DFT results

Q: What does PET-OMat-S (machine-learned potential) give for Cu2 Mn1 Pb3 Sc3 [Amm2] (remark: doubtful: the cell and its end members may not have kept one structure)?
A: The energy of mixing from ScCuPb and ScMnPb in the P-62m structure is 8.152 meV/atom.